{"formula": "Sr2Pd3GaSn4", "sg": "P-4m2", "xc": "DFT (r2SCAN)", "plasma frequency [eV]": 4.77, "rms Fermi velocity [×10⁵ m/s]": 7.16, "resistivity times mean free path [×10⁻¹⁶ Ω m²]": 15.9, "lowest plasma frequency [eV]": 3.28, "highest plasma frequency [eV]": 5.36, "resistivity times mean free path along best axis [×10⁻¹⁶ Ω m²]": 12.8}
{"formula": "CoRh5Ga6", "sg": "#71", "xc": "DFT (r2SCAN)", "plasma frequency [eV]": 3.75, "rms Fermi velocity [×10⁵ m/s]": 4.52, "resistivity times mean free path [×10⁻¹⁶ Ω m²]": 19.5, "lowest plasma frequency [eV]": 3.55, "highest plasma frequency [eV]": 4.05, "resistivity times mean free path along best axis [×10⁻¹⁶ Ω m²]": 15.7}
{"formula": "TbPt4In", "sg": "#216", "xc": "DFT (r2SCAN)", "plasma frequency [eV]": 3.70, "rms Fermi velocity [×10⁵ m/s]": 4.06, "resistivity times mean free path [×10⁻¹⁶ Ω m²]": 15.2}
{"formula": "Sr2RhPt3", "sg": "R-3m", "xc": "DFT (r2SCAN)", "plasma frequency [eV]": 3.87, "rms Fermi velocity [×10⁵ m/s]": 5.90, "resistivity times mean free path [×10⁻¹⁶ Ω m²]": 20.1, "lowest plasma frequency [eV]": 3.85, "highest plasma frequency [eV]": 3.88, "resistivity times mean free path along best axis [×10⁻¹⁶ Ω m²]": 20.1}
{"formula": "Co2P", "sg": "Pm", "xc": "DFT (r2SCAN)", "plasma frequency [eV]": 0.62, "rms Fermi velocity [×10⁵ m/s]": 0.97, "resistivity times mean free path [×10⁻¹⁶ Ω m²]": 143, "lowest plasma frequency [eV]": 0.54, "highest plasma frequency [eV]": 0.75, "resistivity times mean free path along best axis [×10⁻¹⁶ Ω m²]": 103}
{"formula": "RuCu3Zn4", "sg": "P4/mmm", "xc": "DFT (r2SCAN)", "plasma frequency [eV]": 4.77, "rms Fermi velocity [×10⁵ m/s]": 5.51, "resistivity times mean free path [×10⁻¹⁶ Ω m²]": 13.2, "lowest plasma frequency [eV]": 4.56, "highest plasma frequency [eV]": 4.87, "resistivity times mean free path along best axis [×10⁻¹⁶ Ω m²]": 13.0}
{"formula": "Ca2Rh2In3Sn", "sg": "#8", "xc": "DFT (r2SCAN)", "plasma frequency [eV]": 4.47, "rms Fermi velocity [×10⁵ m/s]": 5.98, "resistivity times mean free path [×10⁻¹⁶ Ω m²]": 15.4, "lowest plasma frequency [eV]": 3.42, "highest plasma frequency [eV]": 4.99, "resistivity times mean free path along best axis [×10⁻¹⁶ Ω m²]": 12.5}
{"formula": "Mg2Fe3P", "sg": "#166", "xc": "DFT (r2SCAN)", "plasma frequency [eV]": 2.60, "rms Fermi velocity [×10⁵ m/s]": 2.26, "resistivity times mean free path [×10⁻¹⁶ Ω m²]": 17.9, "lowest plasma frequency [eV]": 2.36, "highest plasma frequency [eV]": 2.71, "resistivity times mean free path along best axis [×10⁻¹⁶ Ω m²]": 15.9}
{"formula": "VPt", "sg": "P4/mmm", "xc": "DFT (r2SCAN)", "plasma frequency [eV]": 4.82, "rms Fermi velocity [×10⁵ m/s]": 4.52, "resistivity times mean free path [×10⁻¹⁶ Ω m²]": 10.2, "lowest plasma frequency [eV]": 4.52, "highest plasma frequency [eV]": 5.37, "resistivity times mean free path along best axis [×10⁻¹⁶ Ω m²]": 9.44}
{"formula": "Li2Sr6Cd", "sg": "Fmmm", "xc": "DFT (r2SCAN)", "plasma frequency [eV]": 1.70, "rms Fermi velocity [×10⁵ m/s]": 2.33, "resistivity times mean free path [×10⁻¹⁶ Ω m²]": 43.4, "lowest plasma frequency [eV]": 1.67, "highest plasma frequency [eV]": 1.74, "resistivity times mean free path along best axis [×10⁻¹⁶ Ω m²]": 42.7}
{"formula": "FeRh9Zn2", "sg": "P4/mmm", "xc": "DFT (r2SCAN)", "plasma frequency [eV]": 4.94, "rms Fermi velocity [×10⁵ m/s]": 3.56, "resistivity times mean free path [×10⁻¹⁶ Ω m²]": 8.29, "lowest plasma frequency [eV]": 4.51, "highest plasma frequency [eV]": 5.14, "resistivity times mean free path along best axis [×10⁻¹⁶ Ω m²]": 7.67}
{"formula": "Ni8Pt6Al", "sg": "#2", "xc": "DFT (r2SCAN)", "plasma frequency [eV]": 4.25, "rms Fermi velocity [×10⁵ m/s]": 3.07, "resistivity times mean free path [×10⁻¹⁶ Ω m²]": 11.4, "lowest plasma frequency [eV]": 4.17, "highest plasma frequency [eV]": 4.35, "resistivity times mean free path along best axis [×10⁻¹⁶ Ω m²]": 10.6}
{"formula": "Ni5GeSb", "sg": "#123", "xc": "DFT (r2SCAN)", "plasma frequency [eV]": 4.05, "rms Fermi velocity [×10⁵ m/s]": 3.76, "resistivity times mean free path [×10⁻¹⁶ Ω m²]": 12.3, "lowest plasma frequency [eV]": 3.79, "highest plasma frequency [eV]": 4.51, "resistivity times mean free path along best axis [×10⁻¹⁶ Ω m²]": 9.96}
{"formula": "LaAuGa2", "sg": "#63", "xc": "DFT (r2SCAN)", "plasma frequency [eV]": 3.28, "rms Fermi velocity [×10⁵ m/s]": 5.95, "resistivity times mean free path [×10⁻¹⁶ Ω m²]": 29.9, "lowest plasma frequency [eV]": 3.06, "highest plasma frequency [eV]": 3.52, "resistivity times mean free path along best axis [×10⁻¹⁶ Ω m²]": 27.5}
{"formula": "CsPdSe", "sg": "C2/m", "xc": "r2SCAN+rVV10", "plasma frequency [eV]": 2.90, "rms Fermi velocity [×10⁵ m/s]": 6.44, "resistivity times mean free path [×10⁻¹⁶ Ω m²]": 38.8, "lowest plasma frequency [eV]": 0.19, "highest plasma frequency [eV]": 4.84, "resistivity times mean free path along best axis [×10⁻¹⁶ Ω m²]": 14.2}
{"formula": "Y8SnBi3Te4", "sg": "#166", "xc": "r2SCAN+rVV10", "plasma frequency [eV]": 4.01, "rms Fermi velocity [×10⁵ m/s]": 7.58, "resistivity times mean free path [×10⁻¹⁶ Ω m²]": 23.5, "lowest plasma frequency [eV]": 4.00, "highest plasma frequency [eV]": 4.03, "resistivity times mean free path along best axis [×10⁻¹⁶ Ω m²]": 23.3}